crystal  case  method  Bader charge of the N solute [e]  expansion normal to the boundary, relative to the clean one [Å]
nitrogen occupying interstitial sites at the (011) twin boundary of MnP-structured NiSi  1.51 solute atoms per nm²  r²SCAN  -2.27  0.09